Calculated properties

Task: estimate the rev-vdW-DF2 result for SiH3SiH2SiH2 adsorbed on Si-terminated IrSi(011) (axes b < a < c) precovered with 2.5 CH2CHCH2 per nm² (1.57 nm² cell) (remark: the layer rearranges into a higher form than its reference, and a lower one may exist; an adsorbate has partly split; an adsorbed state may be short-lived).
Answer: closest Si(ads)–Ir(surf) contact 2.34 Å, minimum Si-Si bond length between adsorbate and surface 2.50 Å, closest H(ads)–Si(surf) contact 1.73 Å, closest H(ads)–Ir(surf) contact 1.64 Å, d_max(Si-H) within the adsorbate 1.85 Å and r_max(Si–Si), adsorbate-internal bonds 2.72 Å